| Formula | Space group | Case | Method | Remark | Surface energy [J/m²] |
|---|---|---|---|---|---|
| Ir2PtNiAl4 | P4mm | (110) surface, 6.2 Å film | hybrid DFT (HSE06) | doubtful: it includes the strain energy of another functional's geometry | 1.93 |